Simulation summary

Calculations on CdAs2 (cadmium diarsenide) (No. 98) with CHGNet 0.3.0 (machine-learned potential) yield a lowest optical phonon at the zone centre (negative if imaginary) of 27.13 cm⁻¹.

Calculations on D019 Ti3Ga (No. 194) (-0.75% biaxial strain in the (0001) plane) with PBEsol yield a strain normal to the (0001) plane of 0.429 %.